Computed values

bare Si(100), with buckled dimers (p(2×2)), one impact of a neutral 50 eV Ne atom, incident along the normal, on a line that passes 1.79 Å from Si at the top and 0.84 Å from Si 1.4 Å below the top, slab at 0 K / r2SCAN molecular dynamics (remark: one trajectory, not a mean) / greatest depth of the Ne (below the host's highest atom, negative above it) 5.26 Å / closest approach of the projectile to any Si atom 1.22 Å / greatest recoil energy of any of the slab's Si atoms 9.34 eV
bare Cu(111) surface, one impact of a neutral 25 eV Ne atom, 0 K slab, normal-incidence trajectory whose line lies 0.71 Å and 1.90 Å from two Cu atoms at the top / r2SCAN molecular dynamics (remark: the pseudopotentials make the closest collision's repulsion too low; one trajectory, not a mean) / greatest depth of the Ne (below the host's highest atom, negative above it) -0.65 Å / closest approach of the projectile to any Cu atom 1.23 Å / greatest recoil energy of any of the slab's Cu atoms 9.31 eV